| Crystal | System | Method | As-F distance [Å] | As-Br distance (center to ligand) [Å] | Br-As-Br angle [degrees] | Br-As-F angle [degrees] |
|---|---|---|---|---|---|---|
| gaseous AsFBr2⁻ | doublet, anion of: dibromofluoroarsine | ωB97X-D3(BJ) | 1.752 | 2.597 | 178 | 89 |